Computed values

PBEsol predicts that Ir substituting for Ni (site 2 of 7) in PdNi7Ge4 in Pm (1 in 14) has an energy of substitution of 0.3 eV. r2SCAN+SOC gives a Ge$_{\mathrm{Ga}}$ center in Ag6 Ga1 Zn1 in P4/mmm (1 in 4) an energy of substitution of 0.6 eV.